DFT results

We ran PBE on CaMgTe4 (P21/c) (remark: doubtful: it includes the strain energy of another functional's geometry) and found that its excess enthalpy over a mechanical mixture of Pa$\bar{3}$ MgTe$_2$ and Pa$\bar{3}$ CaTe$_2$ is 7.556 meV per atom.